Simulation summary

compound & symmetry & system & method & calculated electronic band gap [eV] & measured \\
\hline
cesium triborate & #19 & at the r²SCAN equilibrium geometry & LC-ωPBE & 12.81 & optical gap 7.42 eV (absorption edge) \\